{"formula": "hcp Tb", "sg": "P63/mmc", "xc": "r2SCAN0", "remark": "4f moments left out", "spin moment of Tb [μB]": 0.44, "measured": "ordered moment 9.5 μB (hcp, for Tb, neutron diffraction)"}
{"formula": "fluorite TbO2", "case": "4f electrons treated as valence", "xc": "revPBE", "spin moment of Tb [μB]": 6.21, "measured": "ordered moment 6.25 μB (for Tb)"}